Simulation summary

Calculations on orthorhombic intermetallic Ag₃Cu₃Sn₂ (Pmm2, #25) (-1% biaxial strain in the (001) plane) with DFT-PBEsol (remark: doubtful) yield an E_strained − E_unstrained of 1.273 meV/atom.
Calculations on Fe3PtNi8 (Pmmm) (+3% biaxial strain in the (100) plane, other dimensions held) with PET-OMat-S (machine-learned potential) yield an E_strained − E_unstrained of 24.63 meV/atom and a mean in-plane stress σ∥ (positive = tensile) of 10.77 GPa.
Calculations on fluorite-type MgF₂ (-3% uniaxial strain along [110], other dimensions held) with rSCAN yield an E_strained − E_unstrained of 6.257 meV/atom and a uniaxial normal stress (compression negative) of -6.151 GPa.
With MACE-MPA-0 (machine-learned potential), we obtain for tetragonal strontium calcium titanium oxide SrCaTi₂O₆ (I-42m, #121) (-1.6% biaxial strain in the (001) plane) an E_strained − E_unstrained of 5.712 meV/atom and a mean in-plane stress σ∥ (positive = tensile) of -4.907 GPa.